{"compound": "NH2⁺ formation by elimination of neutral SiCl(NH2) from gas-phase SiCl(NH2)2⁺", "method": "ωB97M-V//ωB97X-D3(BJ)", "remark": "not checked against measurements", "E_diss at 0 K [eV]": 7.42}
{"compound": "gaseous IrClBr3", "system": "name: tribromochloroiridium", "method": "ωB97M-V without VV10//ωB97X-D3(BJ)", "remark": "not checked against measurements; a ground state's spin is unsure", "isotropic static electronic polarizability [Å3]": 19.5}
{"compound": "methylated a-SiO2 representing SiOCH, with surface densities of 2.8 nm⁻² for Si-CH3 and 1.4 nm⁻² for OH", "system": "reaction C6H15Si* + H2 → C6H16Si + H* at a full inhibitor layer of butyl(dimethylamino)dimethylsilane (bound by SiMe2(nBu)(NMe2) + H* → SiC6H15* + C2H7N; 0.7 per nm²), 1.45 nm² periodic slab, gas held at 10 Pa", "method": "transition-state theory on HSE06-D3(BJ)//r2SCAN+rVV10", "remark": "r2SCAN+rVV10 missed its lab check on layers' densities and losses; one patch of a glass that a learned potential made; the slab may have a lower form", "Arrhenius activation energy of the reaction from the adsorbed state at 250 °C [eV]": 2.58, "base-10 logarithm of the unimolecular rate constant from the adsorbed state in s⁻¹ at 250 °C": -16.7, "lg(k_rev/s⁻¹), T = 250 °C": -2.3, "Ea for desorption of the gaseous product (Arrhenius, 250 °C) [eV]": 0.59, "base-10 logarithm of the product desorption rate constant in s⁻¹ at 250 °C": 11.9, "log10 of the reactive sticking probability at 250 °C": -27.7}
{"compound": "tetragonal (P42/nmc) Hf0.5Zr0.5O2", "system": "clamped to the polar phase's (101) plane at -2% biaxial strain, in its own lowest orientation, one quasi-random Hf16Zr16O64 cell", "method": "r2SCAN+rVV10", "remark": "not checked against measurements", "⟨ε∞⟩": 4.93}
{"compound": "cubic yttrium oxide", "system": "arsenic substituting for oxygen", "method": "DFT-HSE06", "nearest-neighbor As-Y distance (charge state -1) [Å]": 2.53, "Δr(As) from the lattice site, q = -1 [Å]": 0.69}
{"compound": "vanadium aluminum carbide", "space_group": "#194", "system": "ruthenium substituting for aluminum", "method": "DFT-r2SCAN", "local magnetic moment on Ru [μ_B]": 0.0, "defect relaxation volume [Å3]": 0.4, "closest Ru-V contact [Å]": 2.73, "closest Ru-Al contact [Å]": 2.79}
{"compound": "brookite TiO2", "space_group": "Pbca", "method": "rev-vdW-DF2", "minimum O-O distance [Å]": 2.509, "closest O-Ti contact [Å]": 1.860, "minimum Ti-Ti distance [Å]": 2.956}
{"compound": "InGaZnO4 in a low-density amorphous state at 4.75 g/cm³", "system": "In atom (with a share of the trapped electrons; neighbours O at 2.20, 2.22 and 2.22 Å; nearest metal In at 3.24 Å; 2.84 Å from the defect) at interstitial H (charge -1; as a hydroxyl; nearest metals Zn at 2.6 Å, In at 2.8 Å, In at 2.8 Å, Zn at 2.9 Å and Zn at 3.1 Å)", "method": "r2SCAN ΔSCF", "remark": "not checked against measurements; a learned potential made the glass; it may ionize in a larger cell; metals trap two of the electrons, and in HSE06 such forms are almost never as stable as charge +1; without the cell's charged background, about 0.2 eV higher per unit of positive charge", "ΔEB(In 3d) with respect to the pristine-film In average [eV]": -1.55}
{"compound": "reaction AlH(Cp)* → Al(Cp)* + H* on Al/Co-terminated CoAl(110)", "method": "rev-vdW-DF2", "remark": "this method puts whole depositions too far uphill", "ΔE_rxn (species adsorbed separately) [eV]": -0.37}
{"compound": "gaseous PI2", "system": "name: phosphorus diiodide", "method": "binary-encounter-Bethe (BEB) theory on Hartree-Fock orbitals with an ωB97M-V threshold", "remark": "not checked against measurements", "total electron-impact ionization cross section at the peak [Å²]": 14.0, "incident electron energy at maximum ionization cross section [eV]": 54}
{"compound": "free-standing (01-12)-cut membrane of corundum-structured Al2O3 (R-3c) comprising 8 cationic layers", "system": "indexed to lattice parameters 4.8, 4.8 and 13.0 Å, clean slab with relaxed in-plane lattice vectors, areas of the bulk-truncated slab", "method": "r2SCAN+rVV10", "remark": "not checked against measurements", "cation Bader charge averaged over cation layer 1 on both sides (layer 1 = outermost) [e]": 2.50, "cation Bader charge averaged over cation layer 2 on both sides (layer 1 = outermost) [e]": 2.51, "cation Bader charge averaged over cation layer 3 on both sides (layer 1 = outermost) [e]": 2.52, "cation Bader charge averaged over cation layer 4 on both sides (layer 1 = outermost) [e]": 2.52}
{"compound": "free-standing (0001) film of 6 cation layers cut from layered hexagonal (P63/mmc) AlN", "system": "bare slab, Miller indices for a 3.3 × 3.3 × 4.1 Å cell", "method": "one-shot HSE06 on r2SCAN+rVV10 orbitals and geometries", "remark": "this method missed its lab check; the k-mesh can miss a band edge", "E_vac − E_VBM(bulk) averaged over both surfaces [eV]": 5.58}